Calculated properties

compound; case; theory; remark; ΔE_ads for the molecularly adsorbed state (negative = stable) [eV]
TiN (100), bare; bis(acetylacetonato)dicarbonylruthenium adsorbed, lateral cell area: 1.78 nm²; optB88-vdW//r2SCAN+rVV10; "not checked against measurements; the adsorbed molecule has a nearly broken bond"; -3.39